Simulation summary

With DFT (r2SCAN), we obtain for GaGe3Sr4 [Pmm2, orthorhombic] an interband contribution to ε2 at 3 eV of 11 and an interband contribution to ε2 at 5 eV of 5.5.
Calculations on Cl8CoTl5 [I-4m2, tetragonal] with r²SCAN+U+rVV10 yield an energy above hull (E_hull) of 152 meV atom⁻¹, a ρ of 4.77 g/cm^3 and a formation energy with SOC of -0.903 eV atom⁻¹.
Calculations on Zr2NiIr [P21/m] with DFT (r2SCAN) yield a zirconium 4d density of states at the Fermi energy per eV per zirconium atom of 0.90, a nickel 3d density of states at the Fermi energy per eV per nickel atom of 0.34 and an iridium 5d density of states at the Fermi energy per eV per iridium atom of 0.23.
With DFT (r2SCAN), we obtain for P3V5 [P63/mcm, hexagonal] a ρ of 5.81 g/cm^3.